* amorphous indium-gallium oxide (1:1 In:Ga), O atom (bonded to 2 In and 1 Ga; 2.74 Å from the defect) at an O vacancy with one H 4.3 Å away (charge -1; as H on metal; the missing O was bonded to 1 In and 2 Ga; the metals nearest to the vacant site are Ga at 1.6 Å, Ga at 1.7 Å, In at 1.8 Å, Ga at 2.7 Å and Ga at 4.2 Å): r2SCAN (remark: not checked against measurements; a learned potential made the glass; metals trap two of the electrons, and in HSE06 such forms are almost never as stable as charge +1; without the cell's charged background, about 0.2 eV higher per unit of positive charge; with the core hole its sign may differ) initial-state O 1s binding-energy shift (relative to its element's mean in the defect-free film) -0.06 eV, initial-state O 1s binding-energy shift (relative to the same atom without the defect) 0.09 eV
* Q³ α-cristobalite SiO₂(101) surface (4.9 SiOH nm⁻²), loss peak (mostly the bend of OH bonded to Hf and Si) in the infrared difference spectrum (after less before, reacting groups only, field normal to the surface, 20 cm-1 line width) of the step O-HfI3* + H2S → O-HfI2(SH)* + HI (earlier: HfI4 binds at O-H and loses I as HI), 1.6 nm² cell: r²SCAN+rVV10 (remark: such values missed their lab check in r2SCAN+rVV10; the product may have lower forms) harmonic wavenumber 1148 cm-1
* Al2O3 (R-3c), cleavage through a sheet of Sc on Al sites in the (01-12) plane, corundum-type structure, 2.05 Sc per nm² or 1 per 2 primitive cells of the plane, neutral cell, cut between atomic planes 1.35 Å apart, with O outermost on both sides: r²SCAN+rVV10 on r²SCAN geometries (remark: not checked against measurements) change in the rigid work of separation per Sc atom (from the pure crystal's) -0.88 eV, peak traction (in rigid separation, estimated at r2SCAN's peak opening) 41.7 GPa, relative change in the peak traction (from the pure crystal's, estimated at r2SCAN's peak opening) -5.9 %
* antipolar Pbca HfO₂ co-doped with 12.5% La and 6.25% Si on the cation sublattice and charge-compensated by 3.12% vacancies on the O sublattice, stress-free, one quasi-random Hf26La4Si2O62 cell: r2SCAN (remark: not checked against measurements) shortest edge of the pseudocubic cell 5.075 Å, middle edge of the pseudocubic cell 5.143 Å, longest edge of the pseudocubic cell 5.293 Å
* aminated monoclinic HfO2(001), with 3.8 bridging NH2 and 3.8 bridging OH per nm², reaction N-H* + ZnEt2 → N-ZnEt* + C2H6 (first ligand exchange), 1.06 nm² cell: r²SCAN+rVV10 (remark: not checked against measurements) adsorption energy before reaction (negative if bound) -1.15 eV, reaction energy (from the separated reactants to the separated products) -1.04 eV, reaction energy (from the separated reactants to the separated products, at the best site found) -1.19 eV, reaction energy (from the separated reactants to the adsorbed products, before desorption) -1.21 eV, desorption energy of the gaseous product 0.17 eV
* AlH₂(CH₃O) on the Al-terminated (110) surface of D0₂₃ ZrAl₃: rev-vdW-DF2 C-O bond length within the adsorbate 1.44 Å, longest Al-H bond length within the adsorbate 1.84 Å
* aqueous-phase reaction of H₃PO₄ with the cyclic silicon nitride cluster SiF₂NH(SiH₂NH) that breaks the Si–N bond of SiF₂-NH, 3 further explicit waters, etchant at 1 mol/L, associative path: ωB97M-V/SMD//B3LYP-D4 (remark: this method missed its lab check; ωB97M-V's Si-N barriers are far below those from measured etch rates) gas-phase electronic part of the Gibbs energy barrier at 25 °C 51.0 kJ/mol, continuum solvation part of the Gibbs energy barrier at 25 °C -24.8 kJ/mol, zero-point part of the Gibbs energy barrier at 25 °C 6.9 kJ/mol, thermal enthalpy part of the Gibbs energy barrier at 25 °C -3.9 kJ/mol, entropic (-TΔS) part of the Gibbs energy barrier at 25 °C 8.5 kJ/mol
* clean β-Ga₂O₃(010) surface, ligand transfer O* + NbF5 → O-NbF4* + F*, which hands F to a top Ga atom (originally bonded to 3 O), 1.37 nm² cell: rev-vdW-DF2//r²SCAN+rVV10 (remark: not checked against measurements; a higher saddle may lie on the way; includes a rearrangement of the surface; the saddle may be that of another motion; the surface is metastable, as it has a lower form) reverse barrier 1.00 eV
* amorphous gallium-zinc oxide (5:1 Ga:Zn), O atom (bonded to 3 Ga at 1.87 to 1.91 Å), defect-free, quenched sample 7: LAK on r²SCAN geometries (remark: such values missed their lab check; a learned potential made the glass) quadrupole coupling C_Q of ¹⁷O 5.59 MHz
* the gas-phase ligand exchange Cu(acac)2 + SiCl4 → Cu(acac)Cl + SiCl3OC(CH3)(CHC(CH3)(O)), acac: acetylacetonate: PW6B95-D3(BJ)//ωB97X-D3(BJ) (remark: not checked against measurements) transition-state enthalpy at 298 K (relative to the separated reactants, doublet path, step 2 of 2) 20.9 kJ/mol
* TiN(111) capped by a complete NH layer occupying the next N layer's sites, reaction N-H* + SiH3(NiPr2) → N-SiH3* + HNiPr2 (first ligand exchange), 0.93 nm² cell: RPBE//r²SCAN+rVV10 (remark: not checked against measurements) adsorption energy before reaction (negative if bound) 0.52 eV, reaction energy (from the separated reactants to the separated products) -0.52 eV, reaction energy (from the separated reactants to the adsorbed products, before desorption) 0.05 eV, desorption energy of the gaseous product -0.57 eV
* H₂O₂ oxidation of the Si-H bond in SiH₂(NH₂)-H, a cluster model of hydrogen-rich nitride or polysilazane, in water, 3 further explicit waters, etchant at 1 mol/L, multistep oxidation: LC-ωPBE-D3(BJ)/SMD//B3LYP-D4 (remark: this method missed its lab check) Gibbs energy of the reactant complex relative to the separated reactants (25 °C) 17.1 kJ/mol, Gibbs energy of the intermediate relative to the separated reactants (adduct, 25 °C) -20.6 kJ/mol, Gibbs energy of the second transition state relative to the separated reactants (H-O forms, Si-H breaks and O-O breaks, 25 °C) 95.2 kJ/mol, Gibbs energy of the product complex relative to the separated reactants (25 °C) -449.7 kJ/mol
* amorphous phase of WO₃, reaction W-O + NH3 → W-NH2 + H-O of one molecule with one W-O bond, at one 1.7 Å bond picked as typical, with the attacked W bonded to 5 O, and the leaving O to 1 W, at the transition state: r²SCAN+rVV10 (remark: a learned potential made the glass; its cells are open ones, with large voids; the attacked bond doesn't fully break) Bader charge of the attacked W 3.08 e, Bader charge of the leaving O -1.04 e, Bader charge of the molecule's N -1.32 e, Bader charge of the transferred H 0.64 e
* rutile tin(IV) oxide (P4₂/mnm), v_Sn–Nb_Sn pair, charge -2, spin 1/2, about C1 symmetry, nucleus: Sn with 6 O at 2.02 to 2.07 Å, 2.06 Å from the atom with the most spin: DD-PBE0 on HSE06 geometries (remark: the isotropic part lacks core polarization) isotropic ¹¹⁹Sn hyperfine coupling a 247 MHz, axial ¹¹⁹Sn hyperfine coupling b (A∥ = a + 2b) 5.23 MHz
* initially clean Cu(110) with 8.4 Cl atoms added per nm², recoil ejection of Cu from the surface, kick along the outward normal to the Cu atom, which has 7 Cu-Cu and 2 Cu-Cl bonds to the surface and lies 1.82 Å below the highest atom, 0.72 nm² cell at 0 K: PBEsol on r²SCAN geometries (remark: the same calculation in r2SCAN missed its lab check on differences between elements' cohesive energies) frozen-atom removal energy (to take neutral Cu far away with every atom frozen) 4.79 eV
* H-covered Ge(100)-p(2×1) with all dimers doubly occupied (one H per dimer Ge), C atom (in C2H5; bonded to 2 H and C, and to Ge of the surface) of the adsorbed product of the step Ge-H* + ZnEt2 → Ge-Et* + ZnHEt, coverage 0.78 per nm²: PBEsol ΔSCF on r²SCAN+rVV10 geometries (remark: the product may have lower forms) core-level C 1s binding energy (from the vacuum level of the adsorbate-free surface, calibrated to one measured line) 288.78 eV